Calculated properties

We ran transition-state theory on rev-vdW-DF2//r2SCAN+rVV10 (no better than guessing on published processes) on the initial uptake of methoxo(methyl)bis(methylcyclopentadienyl)hafnium after the inhibitor trimethoxy(propyl)silane (100 Pa; a layer with a one-molecule gap in each cell wherever it stays) on adsorbate-free W(110) against non-crystalline Si3N4 with 4.3 NH2 and 4.3 NH per square nanometre (p_precursor = 10 Pa) (remark: this method missed its lab check on sticking probabilities; first steps on ideal surfaces, not a film's selectivity; one patch of a glass that a learned potential made; the limits are for a further step that takes 1 s or no time; the slab has a lower form; this approach missed its lab check on selectivity) and found that its lower limit of the common logarithm of the W(110)-to-Si3N4 uptake-rate ratio at 150 °C is 4.4 and its upper bound for the uptake rate on W(110) relative to that on Si3N4, as log10, at 150 °C is 10.3.